{"formula": "a-HfO2/a-Al2O3 stack", "case": "O vacancy (charge -2; 0.5 Å into the amorphous Al2O3 from the interface; nearest its centre are Al at 1.5 Å, Hf at 2.1 Å and Al at 2.3 Å) in a stack", "xc": "PBEsol on HSE06 geometries", "remark": "atoms' shifts narrowly missed their lab check; one small model of the interface", "initial-state O 1s binding-energy shift caused by the defect (one atom 2.9 Å from the defect's centre) [eV]": -0.50, "initial-state O 1s binding-energy shift caused by the defect (one atom 3.1 Å from the defect's centre) [eV]": -0.34, "initial-state O 1s binding-energy shift caused by the defect (one atom 3.2 Å from the defect's centre, the 3rd highest in value of 3 sorts there) [eV]": -0.67, "initial-state O 1s binding-energy shift caused by the defect (one atom 3.2 Å from the defect's centre, the 2nd highest in value of 3 sorts there) [eV]": -0.53, "initial-state O 1s binding-energy shift caused by the defect (one atom 3.2 Å from the defect's centre, the highest in value of 3 sorts there) [eV]": -0.31, "initial-state O 1s binding-energy shift caused by the defect (one atom 3.3 Å from the defect's centre) [eV]": -0.08}
{"formula": "amorphous SiO2 with 4.1 OH per nm²", "case": "reaction MoOF4 → MoOF3* + F* at a full inhibitor layer of (dimethylamino)trimethylsilane (bound by SiMe3(NMe2) + H* → SiC3H9* + C2H7N; 2.8 per nm²), 1.45 nm² cell, gas at 10 Pa", "xc": "transition-state theory on rev-vdW-DF2//r2SCAN+rVV10", "remark": "not checked against measurements; a product has no bond to the surface, and might desorb; an unconfirmed saddle; one patch of a glass that a learned potential made; the product can fall back, so it assumes a further step that takes 1 s; the slab has a lower form; with estimated vibrations", "log10 of the net rate per site in s⁻¹, ignoring competing reactions (250 °C)": -10.8, "log10 of the net rate per site in s⁻¹, ignoring competing reactions (400 °C)": -10.9, "log10 of the net rate per site in s⁻¹, ignoring competing reactions (550 °C)": -11.5}
{"formula": "amorphous In-Ga-Zn oxide (In:Ga:Zn = 3:1:2)", "case": "O atom (bonded to 2 In and 2 Zn; 3.20 Å from the defect) at an O vacancy (charge 0; the missing O was bonded to 1 In, 1 Ga and 2 Zn; nearest metals Ga at 1.7 Å, Zn at 1.8 Å, Zn at 1.9 Å, In at 2.6 Å and Ga at 3.3 Å)", "xc": "r2SCAN", "remark": "such values missed their lab check; a learned potential made the glass", "quadrupole coupling C_Q of ¹⁷O [MHz]": -1.75, "field-gradient asymmetry η": 0.80}
{"formula": "the reaction CO* → C* + O* on Ni/Si-terminated NiSi(111) precovered with 13.0 Si per nm²", "case": "1.16 nm² cell", "xc": "rev-vdW-DF2", "remark": "not checked against measurements; the surface itself rearranges", "reaction energy (each species adsorbed separately) [eV]": -1.45}
{"formula": "rock salt AlN with Be on 12.5% of the cation sites and Si on 12.5% of the cation sites", "case": "stress-free, one quasi-random Al36Be6Si6N48 cell", "xc": "HSE06 on r2SCAN+rVV10 geometries", "remark": "the same calculation in r2SCAN+rVV10 missed its lab check", "energy relative to the wurtzite phase [meV per formula unit]": 396.6}
{"formula": "a (100) superlattice of rutile TiO2 and SiO2", "case": "3 and 1 cation planes in turn, stress-free, space group P2/m, the ideal rutile cell's axes", "xc": "PBEsol on r2SCAN+rVV10 geometries", "remark": "this method missed its lab check", "optical permittivity along a": 6.13, "optical permittivity along b": 6.15, "optical permittivity along c": 7.77}
{"formula": "clean monoclinic HfO2(001) slab", "case": "surface Hf atom (bonded to 5 O, and to O of the adsorbate; 0.8 Å below the adsorbate-free surface's top heavy atom) beside intact adsorbed MeOH, adsorbate coverage of 0.95 per nm²", "xc": "HSE06 ΔSCF on r2SCAN+rVV10 geometries", "remark": "its lab check passed, but had no case like this; the surface is metastable, as it has a lower form; at best metastable, as a reacted form is lower; less sure for a transition metal in a compound", "core-level Hf 4f7/2 binding-energy shift (relative to the substrate's own line) [eV]": 0.13}
{"formula": "bare (111)-oriented copper surface", "case": "ordered monolayer of the carboxylic acid C3H6O2 (R-COOH → RCOO* + ½ H2, R = ethyl)", "xc": "BEEF-vdW on rev-vdW-DF2 geometries", "remark": "not checked against measurements; a small difference, which magnifies errors", "reaction energy per added molecule (on going from 3.64 to 4.55 per nm², negative if favourable) [eV]": -0.8, "reaction energy per added molecule (on going from 4.55 to 5.21 per nm², negative if favourable) [eV]": 0.3}